Computed values

crystal	space group	theory	minimum first-shell coordination distance d_min of Rh [angstrom]	d_max from Rh to its first coordination shell [angstrom]
Ba₂Mn₂Rh₂As₃P	C2	r2SCAN	2.264	2.390
CoRh2Se4	C2/m	PBEsol	2.432	2.739